## C on S's site in free-standing monolayer 1T-HfS2
r²SCAN+rVV10 results
remark: the same atoms are lower as another defect; a lower bound, as the guest's own compounds aren't counted; not checked against measurements
formation energy when neutral (Hf-rich, with C from graphite): 2.75 eV
formation energy when neutral (S-rich, with C from graphite): 5.36 eV

## an adlayer of atomic Al on W(110), 1.14 nm² cell
RPBE//rev-vdW-DF2 results
remark: not checked against measurements; lies above a mixture of thinner and denser layers in rev-vdW-DF2
mean formation energy per adsorbate (3.5 per nm², against Al(s)): -0.75 eV
mean formation energy per adsorbate (5.3 per nm², against Al(s)): -0.79 eV
mean formation energy per adsorbate (7.0 per nm², against Al(s)): -0.83 eV